First-principles data

When MnCdSeTe (space group P3m1, no. 156) is calculated with WC, the theoretical energy band gap is 0.00 eV.
When In4PAs2Sb (space group Pmm2, no. 25) (biaxial ε_∥ = -2.4%, (001) plane) is calculated with mBJ, the theoretical energy band gap is 0.33 eV.
When W3ReO12 (space group Cm, no. 8) (pressure: 5 GPa) is calculated with DFT (LDA), the theoretical energy band gap is 0.00 eV.
When Ge2ZrNbO6 (space group Pmm2, no. 25) is calculated with revPBE, the theoretical energy band gap is 0.00 eV.